DFT results

HfAg$_8$ in I4/mmm by SevenNet-0 (machine-learned potential) → second-order elastic constant C$_{44}$ 28.10 GPa, ν$_H$ 0.398, aggregate compressional wave velocity V$_P$ 3.371 km/s, transverse wave speed c$_T$ in a polycrystalline solid 1.386 km/s, elastic Debye temperature θ$_D$ 177.3 K
Ba$_2$Cu$_2$PSbF$_2$ in P4mm by SevenNet-l3i5 (machine-learned potential) → average volume per atom 21.8 Å³/atom
cubic perovskite TlNiF$_3$ by TM (remark: not the ground state) → maximum local spin moment 1.780 μ_B
Y$_6$WO$_{12}$ in R$\bar{3}$ by PBEsol (remark: doubtful) → hole effective mass (harmonic mean over directions) 2.110 m0
PdAu$_4$Ag$_3$ in I4/mmm by EAM (force field) → average volume per atom 16.5 Å³/atom
Mg$_2$CdZn$_2$Te$_5$ in I$\bar{4}$m2 by HSE06 → theoretical minimum direct band gap 2.237 eV
NiOBr in Pmmn by HSE06 → N(E) within ~0.2 eV of E$_F$ 0.206 states/eV per atom, spin polarization ratio near the Fermi energy 100 %, maximum local spin moment 1.257 μ_B
Pd$_3$Sb in Pm$\bar{3}$m, on the lattice of Ni3Sb by PBEsol → second-order elastic constant C$_{44}$ 177.9 GPa, ν$_H$ 0.386, aggregate compressional wave velocity V$_P$ 7.045 km/s, transverse wave speed c$_T$ in a polycrystalline solid 3.035 km/s, elastic Debye temperature θ$_D$ 440.3 K
ScSb$_3$Se$_4$Te$_2$ in Cm, -3% uniaxial strain along [010], other dimensions held by HSE06+D3 → mean nearest-neighbour distance 2.712 Å, smallest first-neighbour distance of selenium 2.646 Å, maximum first-shell bond length around selenium 3.260 Å
Hf3PbO in Cmcm by SevenNet-0 (machine-learned potential) → isotropic shear modulus μ (Hill approximation) 40.67 GPa, aggregate Young's modulus Y (VRH) 111.0 GPa, ν$_H$ 0.365, aggregate compressional wave velocity V$_P$ 3.727 km/s, transverse wave speed c$_T$ in a polycrystalline solid 1.719 km/s, elastic Debye temperature θ$_D$ 218.8 K
Ca$_4$AgO$_5$ in I4/m by LDA → N(E) within ~0.2 eV of E$_F$ 0.490 states/eV per atom
Rb4HfTe4 in I-42m by PBEsol → ΔH$_f$ -0.89 eV per atom